compound; system; theory; remark; work function shift relative to the uncoated surface, from the vacuum potential step in the absence of band bending [eV]
bare tetragonal SrTiO3(001), SrO-ended; ordered monolayer of the amine C10H6F17N (R-NH2 → RNH2*, R = 1H,1H,2H,2H-perfluorodecyl), molecular coverage 2.2 nm⁻², 2 per periodic cell; r2SCAN+rVV10 on rev-vdW-DF2 geometries; "this kind of calculation missed its lab check; such changes were mostly too negative"; -0.20
adsorbate-free monoclinic HfO2(001) surface; ordered monolayer of the phosphonic acid C6H6F9O3P (R-PO(OH)2 → RPO3H* + H*, R = 1H,1H,2H,2H-perfluorohexyl, H* on a surface anion), molecular coverage 3.79 nm⁻², 1 per periodic cell; optB88-vdW on rev-vdW-DF2 geometries; "this kind of calculation missed its lab check; such changes were mostly too negative; the surface may rebuild to a lower form"; 0.13
bare rutile GeO2(110); ordered monolayer of the sulfonic acid C12H26O3S (R-SO3H → RSO3* + H*, R = dodecyl, H* on a surface anion), 3.74 molecules per nm², 2 per cell; BEEF-vdW on rev-vdW-DF2 geometries; "this kind of calculation missed its lab check; sensitive to the slab's thickness; such changes were mostly too negative"; -1.90
hydroxylated rutile SnO2(110), with 4.7 terminal OH and 4.7 bridging OH per nm²; ordered monolayer of the aminosilane C12H29NSi (O-H* + R-SiMe2(NMe2) → O-SiMe2R* + HNMe2, R = octyl), molecular coverage 2.33 nm⁻², 1 per periodic cell; r2SCAN+rVV10 on rev-vdW-DF2 geometries; "this kind of calculation missed its lab check; sensitive to the slab's thickness; such changes were mostly too negative"; -0.22